{"formula": "alpha-quartz silicon dioxide", "case": "arsenic–phosphorus defect pair (As_Si–P_Si), charge state -1, total spin 1/2, approximate point group C1", "xc": "PBEsol on HSE06 geometries", "remark": "this charge is never the stable one", "net spin on all the As atoms [electrons]": 0.65, "net spin on all the O atoms [electrons]": 0.32, "net spin on all the P atoms [electrons]": 0.01, "net spin on all the Si atoms [electrons]": 0.03}
{"formula": "GaAs (gallium(III) arsenide)", "case": "arsenic-on-gallium antisite (As_Ga), q = +1, S = 1/2, approximately T_d symmetry", "xc": "HSE", "net spin on all the As atoms [electrons]": 0.86, "net spin on all the Ga atoms [electrons]": 0.14}